transition-state theory on HSE06-D3(BJ)//r2SCAN+rVV10 gives bis(ethylbenzene)molybdenum adsorbed on a full inhibitor layer of (dimethylamino)trimethylsilane (bound by SiMe3(NMe2) + H* → SiC3H9* + C2H7N; 2.8 per nm²) on a-SiO<sub>2</sub> with a surface OH coverage of 4.1 per nm² (1.45 nm² supercell) (remark: not checked against measurements; one patch of a glass that a learned potential made; the slab has a lower form; with estimated vibrations) a k<sub>B</sub> T² d ln k<sub>des</sub>/dT for molecular desorption at 250 °C of 0.65 eV, a 150 °C rate constant for desorption as the intact molecule, as log10(k/s⁻¹) of 10.7 and a 250 °C rate constant for desorption as the intact molecule, as log10(k/s⁻¹) of 12.2. transition-state theory on rev-vdW-DF2//r2SCAN+rVV10 predicts that hydridodimethylaluminium adsorbed on a-Si<sub>3</sub>N<sub>4</sub> slab terminated by NH<sub>2</sub> (4.3 nm⁻²) and NH (4.3 nm⁻²) (1.16 nm² supercell) (remark: not checked against measurements; one patch of a glass that a learned potential made; the slab has a lower form) has a k<sub>B</sub> T² d ln k<sub>des</sub>/dT for molecular desorption at 250 °C of 1.58 eV, a 150 °C rate constant for desorption as the intact molecule, as log10(k/s⁻¹) of 0.0, a 250 °C rate constant for desorption as the intact molecule, as log10(k/s⁻¹) of 3.6, a 350 °C rate constant for desorption as the intact molecule, as log10(k/s⁻¹) of 6.0 and a 450 °C rate constant for desorption as the intact molecule, as log10(k/s⁻¹) of 7.8.